crystal, symmetry, functional, "orbital moments (spins along c, Co) [μB]"
Zr₃CoIr₂Al₃, P6̄2m, r²SCAN + spin-orbit coupling, 0.036